Calculated properties

Q: What does r2SCAN give for AuCu3In in C2/c?
A: The density of states within about 0.4 eV of the Fermi level is 0.265 states/eV per atom.

Task: estimate the HSE06 result for Ti<sub>4</sub>Pd<sub>4</sub>Zn in I4/mmm.
Answer: density of states within about 0.2 eV of the Fermi level 0.534 states/eV per atom

Task: estimate the RS-DDH result for a neutral Cd vacancy defect (VCd) in MgCdZnSe<sub>3</sub> in Imm2 (calculated in a cell of 30 atoms).
Answer: calculated widest gap near the Fermi level 1.783 eV, net spin moment of the cell 2 μB and largest spin moment on one atom 0.222 μB

Task: estimate the r2SCAN result for Sc<sub>4</sub>Ag<sub>2</sub>ZnCd in C2/m.
Answer: density of states within about 0.4 eV of the Fermi level 0.817 states/eV per atom and energy of mixing from Sc2AgZn and Sc2AgCd in the Pmma structure 8.528 meV/atom

Task: estimate the HSE06 result for Mn2Hf2ZrS8 in C2.
Answer: net magnetic moment 0.77 μB/atom

Q: What does LDA give for a neutral Ta-on-Ti antisite defect (TaTi) in Ti<sub>2</sub>TaSn in P4/mmm (calculated in a cell of 32 atoms)?
A: The density of states within about 0.4 eV of the Fermi level is 0.833 states/eV per atom.

Task: estimate the optB86b-vdW result for a neutral Co-on-Sn antisite defect (CoSn) in SnCo<sub>3</sub>Ge<sub>2</sub> in P6/mmm (36 atoms per supercell, pure elements as reference) (remark: doubtful: it includes the strain energy of another functional's geometry).
Answer: formation energy 2.22 eV

Q: What does r2SCAN+D3(BJ) give for Al on the Sn site (AlSn) in SnSe<sub>5</sub> in C2/m (on 1 of 6 sublattice sites)?
A: The lattice constant a is 12.37 Å, the lattice constant b is 3.770 Å, the lattice constant c is 6.441 Å, the mean distance from the doped site to its 6 nearest neighbours is 2.563 Å and the change in volume per atom is -2.275 %.